DFT results

HfCl4 adsorbed on a full inhibitor layer of trimethoxy(propyl)silane (bound by Si(nPr)(OMe)3 → SiC5H13O2* + CH2O* + ½ H2; 2.0 per nm²) on pristine Mo(110) (1.54 nm² cell, gas at 10 Pa) was studied in transition-state theory on rev-vdW-DF2//r2SCAN+rVV10 (remark: not checked against measurements; it binds more strongly between the inhibitors; with estimated vibrations), where its log10 of the fractional coverage of physisorbed or chemisorbed intact molecules in equilibrium with the gas at 250 °C, not counting reactions equals -9.3.

Within CCSD(T)//ωB97X-D3(BJ), gaseous PH2F (name: fluorophosphine) is found to have a VIE of 10.69 eV.

The reaction HF(g) → F(surface) + 1/2 H2(g) on F-covered RuAl(110) at a coverage of 23.9 F atoms/nm², starting from the clean surface (1.00 nm² cell) was studied in RPBE//r2SCAN+rVV10 (remark: r2SCAN+rVV10 missed its lab check; a rebuilt layer, which a real surface needn't reach; r2SCAN+rVV10's magnetism here may be an artefact), where its mean ΔE_rxn from zero up to this coverage equals -0.96 eV.

Arsenic incorporated on the selenium sublattice in Zn₄SeS₃ in P4̄3m (an ordered alloy) was studied in DD-RSH-CAM, where its closest arsenic–sulfur distance, charge state +3 equals 2.28 angstrom, its As off-site displacement, q = +3 equals 1.42 angstrom, its closest arsenic–sulfur distance, charge state +2 equals 2.27 angstrom, its As off-site displacement, q = +2 equals 0.89 angstrom, its closest arsenic–sulfur distance, charge state +1 equals 2.36 angstrom and its As off-site displacement, q = +1 equals 0.71 angstrom.

an added Ir atom in a-W₂C (relaxed from the largest voids, mean over sites) was studied in RPBE on r2SCAN geometries (remark: the same calculation in r2SCAN missed its lab check; a learned potential made the glass; the glass settled further at some sites; other atoms move most in some hops; single hops understate the barrier to diffusion), where its minimum migration energy for one hop equals 1.86 eV and its E_sol at the TS of the minimum-barrier hop (vs. bulk Ir) equals 2.38 eV.

Iron incorporated on the silicon sublattice in 4H-silicon carbide (4H polytype, charge 0, spin 2, on the hexagonal site of Si, about Cs symmetry, nucleus: Si with 4 C at 1.88 to 1.90 Å, 3.07 Å from the atom with the most spin, mean of 2 alike) was studied in hybrid DFT (HSE06), where its spin-up minus spin-down electron count in the atom's Voronoi cell equals 0.006 electrons, its site-projected net spin of s character (PAW sphere) equals 0.004 electrons, its p-projected spin magnetization within the atom's PAW sphere equals 0.003 electrons and its d-projected spin magnetization within the atom's PAW sphere equals -0.003 electrons.

The open [112̄] step on the (111) surface of iridium in Fm3̄m (unreconstructed, one layer high, from the vicinal (465) surface with terraces 13.6 Å wide) was studied in RPBE on rescaled PBEsol geometries (remark: such dipoles came out smaller than the few measured ones), where its step dipole per period along the edge (positive values lower the work function) equals 0.354 D.

Within optB86b-vdW on r2SCAN geometries, Ru on C's site in NbC in Fm-3m (rich limits set by the pure elements or spontaneous vacancies, ignoring other compounds) (remark: not checked against measurements) is found to have a solution energy of Ru under Nb-rich conditions, relative to bulk Ru of 4.74 eV and a solution energy of Ru under C-rich conditions, relative to bulk Ru of 4.87 eV.

An O atom (bonded to 1 In and 2 Ga; 2.59 Å from the defect) at an O vacancy holding one H (charge -1; as H on metal; the missing O was bonded to 1 In and 2 Ga; nearest metals Ga at 1.4 Å, In at 1.9 Å, Ga at 2.1 Å, In at 3.4 Å and Ga at 3.5 Å) in amorphous In-Ga-Zn oxide (In:Ga:Zn = 1:4:1) was studied in DFT (r2SCAN) (remark: not checked against measurements; a learned potential made the glass; metals trap two of the electrons, and in HSE06 such forms are almost never as stable as charge +1; without the cell's charged background, about 0.2 eV higher per unit of positive charge; with the core hole its sign may differ), where its initial-state ΔBE(O 1s) vs. the O mean in the defect-free film equals -0.16 eV and its defect-induced initial-state shift in the O 1s binding energy of the same atom equals -0.39 eV.

tmm adsorbed on Cu(111) (tmm: trimethylenemethane) was studied in rev-vdW-DF2 (remark: this method missed its lab check), where its reaction energy of formation from gaseous CH₄ and gaseous H₂ equals 4.02 eV.

Within DFT (r2SCAN), one N atom replacing one O atom in amorphous In-Zn oxide (In:Zn atomic ratio 5:1) (at an O site originally bonded to In at 2.06 Å, In at 2.13 Å, In at 2.24 Å) (remark: a learned potential made the glass; not checked against measurements, and a related check on crystals missed; a single hole may be bound too weakly; one site in one model; includes a lasting rearrangement of the glass) is found to have a (0/+1) defect level below the bottom of the conduction band of -0.27 eV and a (0/+1) defect level above the top of the valence band of 1.14 eV.

the reaction Si3H8* → SiH3SiHSiH3* + H* on Si-terminated C54-TiSi2(111) precovered with 10.3 Cl per nm² (1.36 nm² cell) was studied in harmonic transition-state theory on rev-vdW-DF2 (remark: this method missed its lab check on clean surfaces' barriers; the surface itself rearranges; the layer rearranges into a lower form than its reference; an adsorbed state may be short-lived; the layer rearranges into a higher form than its reference, and a lower one may exist; the layer has a lower arrangement that the search missed; counts from the reactant's rearranged layer; the top may be too high, as its layer is in a higher form than the reactant's; may include a further rebuilding of the surface), where its common logarithm of the rate constant of the back reaction in s⁻¹ per site, at 300 °C and unit coverages equals -1.8.